Simulation summary

When a neutral Sb-on-Al antisite (site 7 of 7) in Al7As2Sb5 (space group P1) (42-atom cell) is calculated with r2SCAN+D3(BJ)-ATM (remark: doubtful), the total magnetic moment per cell is 0.221 Bohr magnetons and the largest atomic spin magnetic moment is 0.026 Bohr magnetons.
We ran DD-PBE0 on a neutral Sb monovacancy (site 6 of 7) in InAl₆Sb₇ (space group R3m) (calculated in a cell of 42 atoms) (remark: doubtful) and found that its total magnetic moment per cell is 0.000 Bohr magnetons and its largest atomic spin magnetic moment is 0.000 Bohr magnetons.
When a neutral Ti monovacancy (15-fold site) in Ti₁₀VSb₅ (space group C2) (32-atom simulation cell, with respect to the elemental phases) is calculated with HSE06 (remark: doubtful: it includes the strain energy of another functional's geometry), the formation energy E_f is 2.1 eV.
We ran PBEsol on substitutional Br on the C site in Al₄CO₄ (space group Cmc2₁) (1 in every 6 substituted) and found that its total magnetic moment per cell is 1 Bohr magnetons and its largest atomic spin magnetic moment is 0.085 Bohr magnetons.
When a neutral Ni monovacancy in MgScNi₄ (space group F-43m) (24-atom simulation cell, with respect to the elemental phases) is calculated with HSE06 (remark: doubtful: it includes the strain energy of another functional's geometry), the formation energy E_f is 1.7 eV.
We ran r2SCAN+rVV10 on neutral interstitial O in Cs₃SO₄F (space group P-43m) (36-atom simulation cell, with respect to the elemental phases) (remark: doubtful: it includes the strain energy of another functional's geometry) and found that its formation energy E_f is 3.0 eV.
When NaFeO6I (space group P312) is calculated with r2SCAN, the unit-cell parameter a is 4.985 Å, the c-axis length is 5.160 Å, the crystallographic density D_x is 4.512 g/cm³, the mean distance to the closest neighbouring atom is 1.939 Å and the closest atom–atom distance is 1.875 Å.
We ran LDA on Ta substituting for Ti in TiNb2Mo5 (space group I4/mmm) (1 in 4) and found that its average DOS within approximately ±0.4 eV of the Fermi level is 0.733 states/eV per atom.
When a (001)-oriented film of ordered ScTa₀.₅Nb₀.₅Ge (thickness t ≈ 15 Å) is calculated with PBEsol, the electron work function is 2.7 eV.
We ran rVV10 on Pb substituting for Tl in SrTl2O2 (space group R-3m) (1 in 14) and found that its substitution energy E_sub is 0.5 eV.
When ordered Ba₀.₅Sr₀.₅Au₃Ga₂ (space group P6/mmm) is calculated with r2SCAN, the average volume per atom is 21 Å3/atom.
When substitutional Ga on the Si site in wurtz-stannite Ag₂CdSiS₄ (1 in every 4 substituted) is calculated with r2SCAN+rVV10, the substitution energy E_sub is 0.9 eV.
When a neutral W-on-Li antisite in Li2WF6 (space group P-31m) (27-atom cell, from the pure elements) is calculated with PBEsol, the formation energy E_f is 9.2 eV.
When substitutional As on the Te site in Pd₇SnP₂Te₂ (space group I4/mmm) (1 in every 4 substituted) is calculated with AM05 (remark: doubtful: the average over energy may be far from the value at the Fermi level itself, and can even change the other way), the average DOS within approximately ±0.4 eV of the Fermi level is 0.389 states/eV per atom.
When substitutional Bi on the Cu site (site 1 of 2) in Cu₃SbS₄ (space group Pmn2₁) (1 in every 12 substituted) is calculated with HSE06, the average DOS within approximately ±0.4 eV of the Fermi level is 0.007 states/eV per atom.
When substitutional Ag on the Ge site in stannite Cu₂HgGeS₄ (1 in every 5 substituted) is calculated with TASK, the calculated largest gap near E_F is 0.689 eV and the calculated energy gap between occupied and unoccupied states is 0.000 eV. When undoped Cu2HgGeS4 (high-temperature orthorhombic, Pmn21) is measured, the band gap is 1.6 eV.
We ran MACE-MPA-0 (machine-learned potential) on PdNi₆ (space group R-3m) and found that its stiffness matrix element C44 is 79.95 GPa, its Voigt-Reuss-Hill Poisson ratio ν_VRH is 0.311, its polycrystalline longitudinal elastic wave velocity v_l is 5.918 km/s, its transverse wave speed c_T in a polycrystalline solid is 3.101 km/s and its Debye characteristic temperature from elastic data is 454.9 K.
When substitutional Ni on the Cr site in Ca₂CrTaO₆ (space group C2/m) (1 in every 4 substituted) is calculated with r2SCAN+rVV10 (remark: not the ground state), the substitution energy E_sub is 3.9 eV.
We ran r2SCAN on a (110)-oriented ScHfIrCo surface (space group F-43m) (9.0 Å thin film) and found that its net magnetic moment μ is 0.2 μB per atom.
We ran PBEsol on a neutral Co monovacancy (next to 12 Co) in TiCo₇ (space group Fm-3m) (supercell of 32 atoms, under titanium-rich conditions) and found that its formation energy E_f is 2.5 eV.
We ran rSCAN on LaNiCu2 (space group P63/mmc) and found that its average DOS within approximately ±0.4 eV of the Fermi level is 0.667 states/eV per atom.
We ran SevenNet-l3i5 (machine-learned potential) on a (10-10)-oriented RuRh₂Ga₃ surface (space group P-3m1) (11.0 Å thin film) and found that its surface energy is 1.8 J m-2.
We ran r2SCAN on the (010) surface of Tl2HgSe2 (space group Pbam) (11.4 Å film) and found that its CBM depth below vacuum is 4.1 eV.
We ran r2SCAN on substitutional As on the Sn site (site 2 of 4) in Au₅GaSn₄ (space group P1) (1 in every 12 substituted) and found that its substitution energy E_sub is 0.6 eV.